Calculated properties

Q: What does r2SCAN+SOC give for neutral Se(i) in Y4TeSe2 (space group R-3m) (28-atom supercell)?
A: The DOS near EF (about ±0.4 eV) is 0.464 states/eV per atom.

Q: What does rVV10 give for Ni(Ta) in 1T-TaS2 (site fraction 1/9)?
A: The DOS near EF (about ±0.4 eV) is 0.465 states/eV per atom, the spin polarization near the Fermi level is -10.54 %, the cell spin magnetic moment is 1.968 Bohr magnetons and the maximum local spin moment is 1.126 Bohr magnetons.

Task: estimate the hybrid DFT (HSE06) result for Sc3Pt3CuGe2 (space group P31m).
Answer: DOS near EF (about ±0.4 eV) 0.372 states/eV per atom

Q: What does hybrid DFT (HSE06) give for HfNbTaTiC4 (space group P-1)?
A: The DOS near EF (about ±0.4 eV) is 0.232 states/eV per atom.

Q: What does MS-B86bl give for Sc2RhIn8 (space group P4/mmm)?
A: The DOS near EF (about ±0.4 eV) is 0.371 states/eV per atom.

Task: estimate the HISS result for Ag(Au) (4-fold site) in BaAu3Ge (space group C2/m) (site fraction 1/18).
Answer: DOS near EF (about ±0.4 eV) 0.334 states/eV per atom

Task: estimate the MS-PBEl result for neutral Ru(Ni) in Ru3NiAl4 (space group I4/mmm) (32-atom supercell).
Answer: DOS near EF (about ±0.4 eV) 0.519 states/eV per atom

Task: estimate the DFT (r2SCAN) result for a neutral Ge-on-Zn antisite in SrMgZnGe2 (space group I-4m2) (25-atom cell).
Answer: DOS near EF (about ±0.4 eV) 0.324 states/eV per atom

Task: estimate the DFT (LDA) result for Co3PdNi4 (space group R3m).
Answer: DOS near EF (about ±0.4 eV) 1.360 states/eV per atom, spin polarization near the Fermi level -54.58 % and maximum local spin moment 1.694 Bohr magnetons

Q: What does vdW-DF3-opt1 give for AlB2-type HfB2 (space group P6/mmm)?
A: The DOS near EF (about ±0.4 eV) is 0.099 states/eV per atom.

Q: What does r2SCAN+rVV10 give for Ca3Ni4Si4 (space group I-43m)?
A: The DOS near EF (about ±0.4 eV) is 0.502 states/eV per atom.

Task: estimate the DFT (LDA) result for Cd(Ag) (site 3 of 3) in Ag6Zn6Sn (space group C2/m) (site fraction 1/12) (remark: doubtful: the cells may differ in a second way, such as a distortion that only some of them made, so their differences needn't come from the stated change).
Answer: DOS near EF (about ±0.4 eV) 0.254 states/eV per atom

Task: estimate the rVV10 result for neutral Zr(Pt) (next to 3 Se and 3 Te) in ZrPt2Se4Te2 (space group P3m1) (36-atom supercell).
Answer: DOS near EF (about ±0.4 eV) 0.290 states/eV per atom

Q: What does DFT-PBEsol give for Ti2Ge (space group P4/nmm)?
A: The DOS near EF (about ±0.4 eV) is 0.880 states/eV per atom.

Q: What does r2SCAN+rVV10 give for SnGeIn4Te8 (space group C2/m)?
A: The DOS near EF (about ±0.4 eV) is 0.247 states/eV per atom.

Task: estimate the hybrid DFT (HSE06) result for Hf(Nb) in NbW2Ge2Si4 (space group Fmm2) (site fraction 1/4).
Answer: DOS near EF (about ±0.4 eV) 0.169 states/eV per atom